Formula  System  Method  Remark  C_Q(¹⁷O) [MHz]
indium zinc oxide (amorphous, 1 In per 3 Zn)  O atom (bonded to 2 In and 2 Zn at 1.89 to 2.26 Å), non-defective cell, melt-quench realization 3  LAK on r²SCAN geometries  such values missed their lab check; a learned potential made the glass  2.05